First-principles data

According to HSE06 ΔSCF on r²SCAN+rVV10 geometries, an O atom (in C3H7O; bonded to C, and to Zn of the surface; accepting 2 H bonds from O) of reacted iPrOH (split into C3H7O (on Zn) and H (on O)) on hydroxylated wurtzite ZnO(0001), with 5.6 bridging OH per nm² (coverage 0.92 per nm²) (remark: not checked against measurements; the slab has an unscreened polarization field; other products may be lower) has an O 1s CLS relative to the O bonded to H and C in gas-phase isopropanol (iPrOH) of -4.70 eV.
According to r²SCAN+rVV10 with PBEsol's Born charges and ε∞, perovskite BaZrO3 with 1 Ga for Zr and 1 Ta for Zr in 8 formula units (lowest arrangement found, stress-free, space group P4/m, pseudocubic axes a ≤ b ≤ c, single domain at 0 K and fixed strain) (remark: this method missed its lab check; its symmetry isn't settled) has a mean static dielectric constant ε_0 of 46.1, a static dielectric constant along a of 48.6, a static ε_r along b of 44.9 and a static relative permittivity along the c axis of 44.9.
According to r²SCAN, HfO2:Ag (Pca2₁, 6.25% cation-site substitution, 4.69% of O sites vacant for charge balance) (σ = 0, Hf30Ag2O61 SQS (one configuration), homogeneous P reversal through Pbcm, O anions traversing the metal planes) (remark: not checked against measurements) has a barrier height for polarization switching of 187.1 meV per formula unit, an energy difference between the reversed and initial states at fixed dopant positions of 21.2 meV per formula unit and a spontaneous polarization P_s (half the switched charge along c) of 65.5 μC/cm².
At the HSE06 ΔSCF on r²SCAN+rVV10 geometries level, a surface Ga atom (bonded to 3 As, and to O of the adsorbate; 0.5 Å below the adsorbate-free surface's top heavy atom) beside intact adsorbed iPrOH on bare GaAs (110) substrate (areal coverage of 0.74 per square nanometer) (remark: its lab check passed, but had no case like this; its calibration, in a metal, may not carry over) shows an E_B(Ga 2p3/2) (adsorbate-free surface E_vac = 0, calibrated to one experimental line) of 1122.02 eV.
According to r²SCAN+rVV10, the reaction O-Si(OMe)3* + H2O → O-Si(OH)(OMe)2* + MeOH (co-reactant's ligand exchange; following O-H* + Si(OMe)4 → O-Si(OMe)3* + MeOH; the grafted Si is bonded to one O of the surface) on non-crystalline SiO2 with 4.1 surface OH per nm² (in-plane supercell area 1.45 nm²) (remark: one patch of a glass that a learned potential made) has a R(Si-O) in the transition-state geometry, new bond of 1.83 Å, a TS bond distance H-O, shorter of the two bonds formed in the reaction of 1.26 Å, a TS bond distance H-O, longer of the two bonds formed in the reaction of 1.50 Å, a R(O-H) in the transition-state geometry, shorter of the two bonds broken of 1.02 Å, a transition-state interatomic distance of the O–H bond broken in the reaction, larger of two values of 1.16 Å and a transition-state interatomic distance of the Si–O bond broken in the reaction of 1.82 Å.
According to PBEsol on HSE06 geometries, a nearest-neighbor Li(Mg)–N(O) pair in rock-salt magnesium oxide (charge +1, spin 1/2, about C1 symmetry, nucleus: N with 1 O at 1.44 Å, 1 Li at 1.90 Å and 3 Mg at 2.01 to 2.32 Å, part of the defect and with the most spin) (remark: this charge is never the stable one) has a ¹⁴N isotropic hyperfine coupling constant of 16.1 MHz, a nitrogen-14 anisotropic hyperfine parameter (A∥ − a)/2 of 33.1 MHz, a quadrupolar coupling constant C_Q for nitrogen-14 of -8.11 MHz and a Voronoi atomic spin population ρ of 0.646 electrons.
According to HSE06 ΔSCF, a Si atom (bonded to 3 C at 1.87 to 1.93 Å and 1 Si at 2.51 Å; 1.9 Å from the defect's centre; 5.4 Å into the 4H-SiC from the interface) at a C vacancy (charge -2; 5.6 Å into the 4H-SiC from the interface) in a stack of SiO2 on (1-100)-oriented SiC (4H polytype) (remark: atoms' shifts narrowly missed their lab check; one small model of the interface; the frozen core made Si's shifts 12% too large in test molecules) has a Si 2p XPS peak shift toward higher binding energy relative to the mean line inside defect-free 4H-SiC of -1.92 eV.
At the PBEsol level, polar orthorhombic (Pca21) HfO2 with Sc on 6.25% of the cation sites and V on 6.25% of the cation sites (stress-free, one quasi-random Hf28Sc2V2O64 cell, lowest unconstrained path found for polarization reversal in 32 formula units) (remark: not checked against measurements) shows a barrier height for polarization switching of 28.2 meV per formula unit.
According to r²SCAN+rVV10, the etch step (*Ge)2(*SiH)Ge• + CH2F2(g) → (*Ge)2(*SiH)GeF + CH2F(g) (the dangling bond taking F from CH2F2) on H-terminated Si0.5Ge0.5(100)-(2×1) with one H per dimer atom (A_cell = 1.22 nm²) (remark: one random arrangement of the alloy) has a Ge-F distance at the transition state (a bond that the reaction forms) of 2.05 Å, a fluorine–carbon separation in the transition state for the bond that breaks of 1.78 Å and a lower bound on the magnitude of the TS imaginary frequency of 635 cm-1.
According to LDA on r²SCAN+rVV10 geometries, a substrate-free HfO2 film with a thickness of 8 cation layers, cut parallel to the (011) plane of the polar Pca21 crystal (P ∥ c, 3 HCl(ads) per face, 37 Å² cell) (remark: not checked against measurements; it may have no barrier to the lower form; some molecules are loosely bound and turn easily; sensitive to the arrangement of H; only metastable) has a difference in vacuum energy level, positively poled face minus negatively poled face of -0.60 eV.
At the HSE06 on r²SCAN geometries level, an O atom (bonded to 3 Ga; 3.73 Å from the defect) at an O vacancy holding one H (charge -1; as H on metal; the missing O was bonded to 3 Ga; nearest metals Ga at 1.7 Å, Ga at 1.9 Å, Ga at 2.1 Å, Ga at 3.1 Å and Ga at 3.3 Å) in amorphous Ga2O3 (remark: such values missed their lab check; a learned potential made the glass; metals trap two of the electrons; includes a lasting rearrangement of the glass) shows a nuclear quadrupole coupling constant C_Q of ¹⁷O of 5.17 MHz.
According to HSE06 on r²SCAN+rVV10 geometries, Zn-substituted BeO in the layered hexagonal phase, kept flat, with Zn at 41.7% cation-site occupancy (no applied stress, one SQS realization with cell contents Be28Zn20O48) (remark: not checked against measurements) has an E − E_wz of 235.8 meV per formula unit.
According to r²SCAN+rVV10, wurtzite GaN with Lu on 33.3% of the cation sites ((0001) film at +2% biaxial strain, one quasi-random Ga32Lu16N48 cell, single domain) (remark: this method missed its lab check) has a substrate-clamped piezoelectric constant d33,f in the out-of-plane direction of 11.65 pm/V.
At the PBEsol ΔSCF on r²SCAN+rVV10 geometries level, an N atom (bonded to 2 C and Si, and to Al of the surface; one of 2 alike) of intact adsorbed SiH2(NEt2)2 on bare α-Al2O3(0001) (coverage 0.73 per nm²) (remark: not checked against measurements; partly dissociated, with a bond stretched by over 18%) shows a ΔBE(N 1s) relative to N bonded to 2 C and Si in vapor-phase SiH2(NEt2)2 of -0.12 eV.
According to r²SCAN, Mo at the coincidence interface of Ir(111) with N-terminated TiN(111) (most stable site, one solute atom per 1.02 nm², matched at 16:13 surface cells, rotated by 13.9°, TiN strained by 0.8% and 0.8%) (remark: an idealized interface, with no sites tried inside the TiN) has a nearest N neighbor distance of the Mo solute of 2.09 Å, a nearest Ir neighbor distance of the Mo solute of 2.60 Å, a Bader charge on the Mo solute atom of 1.46 e, a Hirshfeld magnetic moment of the Mo solute of 0.00 Bohr magnetons and a site volume of the Mo solute from Voronoi tessellation of 13.3 Å³.
At the transition-state theory with Eckart tunneling on ωB97M-V//ωB97X-D3(BJ) level, the gas-phase protolysis Si(OCH3)(OH)3 + H2O → Si(OH)4 + CH3OH (remark: this method missed its lab check on rates) shows a base-10 logarithm of the high-pressure-limit probability of reaction per collision at 100 °C of -16.3, a base-10 logarithm of the high-pressure-limit probability of reaction per collision at 200 °C of -14.1, a base-10 logarithm of the high-pressure-limit probability of reaction per collision at 300 °C of -12.6 and a base-10 logarithm of the high-pressure-limit probability of reaction per collision at 400 °C of -11.6.
According to r²SCAN, Cu_Ti at the Σ5 (310)[001] symmetrical tilt grain boundary in B1 TiN (site of lowest segregation energy, one solute atom per 0.57 nm²) has a nearest N neighbor distance of the Cu solute of 2.07 Å, a nearest Ti neighbor distance of the Cu solute of 2.82 Å, a Bader charge on the Cu solute atom of 0.61 e and a site volume of the Cu solute from Voronoi tessellation of 12.4 Å³.
According to r²SCAN on r²SCAN+rVV10 geometries, an O atom (in C2H3O2; bonded to C, and to In of the surface; one of 2 alike) of the adsorbed product of the step OH* + AcOH → OAc* + H2O on hydroxylated (111)-oriented slab of bixbyite In2O3 with 3.4 bridged OH groups per nm² (areal coverage of 0.56 per square nanometer) (remark: the product may have lower forms) has an initial-state Bader charge of O (no core hole) of -1.25 e, a final-state partial charge on O from Bader analysis, including the charge of the core hole of -0.73 e, an increase in the adsorbate's Bader electron population with the core hole (an overestimate of the charge transfer) of 0.19 and a range of initial-state O 1s core-level shifts among like atoms (max − min) of 0.06 eV.
At the HSE06 level, an O vacancy near the interface of SiO2 on the polar faces of GaN (3.0 Å into the amorphous SiO2 from interface 1, the Ga face, (0001), of GaN against SiO2, total charge 0, reaction: among the atoms of Si-Si + HF, a step that breaks Ga-F, Si-Si and O-H and forms Ga-H, Si-F and Si-F) (remark: one path at one site in one model; a more direct path may be much lower; more than one step, with one saddle converged; not checked against measurements) shows a ΔE_TS vs. neutral site + HF(g) of 0.43 eV.
At the optB88-vdW//rev-vdW-DF2 level, the reaction Al(acac)(CH3)2* → Al(CH3)2* + acac* on Al/Cu-terminated η2-CuAl(001) (axes b < c < a) (acac: acetylacetonate) (remark: this method puts whole depositions too far uphill) shows a reaction energy with each species adsorbed separately of 1.04 eV.
According to r²SCAN+rVV10, an F atom (bonded to Ta, and to Ni of the surface) of intact adsorbed TaF5 on bare NiSi (010) substrate (Pnma axes, b < a, c) (areal coverage of 0.89 per square nanometer) (remark: the thin slab distorts; the surface is metastable, as it has a lower form; partly dissociated, with a bond stretched by over 18%; at best metastable, as a reacted form is lower) has a d(F–Ta) of 1.93 Å, a F(adsorbate)-Ni(surface) bond distance of 2.21 Å and a vertical distance above the highest heavy atom of the adsorbate-free surface of 2.5 Å.
At the RPBE on r²SCAN geometries level, La in solid solution in gold (Fm-3m, no. 225) (remark: the same calculation in r2SCAN missed its lab check on differences between solutes) shows an equilibrium activation enthalpy of vacancy-assisted diffusion, with its most stable site as the zero of energy of 0.30 eV.
According to r²SCAN+rVV10, a shorted capacitor of polar (Pca21) ZrO2 (001) between Al(110) electrodes (8 cation planes thick, fcc Al strained to fit the film, abrupt single-domain model, polarization counted from cubic fluorite, polarized from bottom to top, with one O moved from the film's outermost layer into the electrode at the bottom interface, one per 80 Å², neutral cell) (remark: this method missed its lab check; the electrode is strained by up to 6.5%; an electrode reconstructed) has a reaction energy for oxygen transfer from the film into the electrode of 0.90 eV.
According to PBEsol, the band of the torsion of OH bonded to Si (2 modes per cell) at the reacting site after the step O-H* + HfCl4 → O-HfCl3* + HCl on Si(111), with one OH on each top Si atom (1.2 nm² cell) (remark: an idealized termination; the product may have lower forms) has a mean harmonic wavenumber weighted by IR intensity of 535 cm-1.
At the DD-PBE0 level, H interstitial in amorphous In-La-O (In:La = 5:1) (site mean, E_F set to the CBM, μ = ½E(H2)) (remark: a learned potential made the glass; not checked against measurements; some of its traps are shallow in r2SCAN, and may ionise in a larger cell) shows an E^f (q = -1) of 0.20 eV.
According to ωB97M-V//r²SCAN+rVV10, the reaction Ga(CH3)3(g) + NH2* → NH(Ga(CH3)2)* + CH4(g) (exchange with a surface group; the two bonds swap partners) at a surface Ga atom on otherwise unpassivated GaN(10-10) surface (neighbouring N atom carrying H, lateral cell area 1.32 nm²) (remark: not checked against measurements; a higher saddle may lie on the way; the saddle covers only a later part of the step) has a forward barrier from the beginning of the reaction path of 1.69 eV and a transition-state energy relative to the separated reactants of -1.36 eV.
At the r²SCAN+rVV10 on rev-vdW-DF2 geometries level, an ordered monolayer of the sulfonic acid C6H6O3S (R-SO3H → RSO3* + H*, R = phenyl, H* on a surface anion) on uncoated rutile-phase SnO2(110) (molecular coverage 2.33 nm⁻², 1 per periodic cell) (remark: not checked against measurements; sensitive to the slab's thickness) shows a grafting energy per molecule from the vapour onto the ungrafted surface (favourable when negative) of -3.66 eV.
At the rev-vdW-DF2 level, an ordered monolayer of C6H6O (R-OH → RO* + ½ H2, R = phenyl) on pristine Ni(111) (molecular coverage 3.85 nm⁻², 2 per periodic cell) (remark: this kind of calculation missed its lab check; such tilts were far too large; a ring has leant over, and binds through its carbons) shows an average angle between the molecular tails and the surface normal of 47.5 °.
According to r²SCAN+rVV10, wurtzite-type BeO with magnesium substituted on 41.7% of the cation sites (cell relaxed to zero stress, single Be28Mg20O48 SQS, lowest-energy polarization inversion path found with no imposed uniformity, 48 f.u.) (remark: not checked against measurements; the saddle is unconfirmed) has a barrier height for polarization switching of 27.5 meV per formula unit.
According to r²SCAN+rVV10, the reaction Si-N + HBr → Si-Br + H-N of one molecule with one Si-N bond in Si4O5N2 in non-crystalline form (single 1.62 Å bond picked for low TS energy, attacked Si 4-fold coordinated by N, leaving N 2-fold coordinated by Si, bond angle at that N 142°) (remark: this method missed its lab check on reaction energies; a learned potential made the glass; the attacked bond doesn't fully break) has a Gibbs free energy of reaction at 25 °C with each gas at 1 bar of -0.09 eV, a Gibbs free energy of reaction at 400 °C with each gas at 1 bar of 0.52 eV and a Gibbs free energy of reaction at 900 °C with each gas at 1 bar of 1.31 eV.
According to HISS, Mg(Zr) in baddeleyite (zirconium dioxide) (net magnetization 1 μB (q = +1), 0 μB (q = 0)) (remark: the same atoms are lower as another defect; the carrier changes its orbital on the way; the host also self-traps holes; from an extrapolated curve; such barriers missed their lab check, and real ones can be far lower) has a ΔE_b for hole capture, q = 0 (classical, from potential energy curves along the configuration coordinate) of 0.02 eV.
According to r²SCAN on PBEsol geometries, randomly distributed substitutional Ni on W sites in tungsten (Im-3m, no. 229) (concentration of 12.0 per 100 host sites) has a N(E_F) of 0.63 states/(eV atom).